DFT results

Formula, System, Functional, N↑ − N↓ in the atom's Voronoi cell [electrons]
4H-carborundum, "C antisite on the Si site paired with substitutional Ti on the Si site, 4H polytype, charge -1, spin 1/2, on the quasi-cubic site of Si and the quasi-cubic site of Si, about C1 symmetry, nucleus: Si with 4 C at 1.83 to 1.90 Å, 3.15 Å from the atom with the most spin", PBEsol on HSE06 geometries, 0.014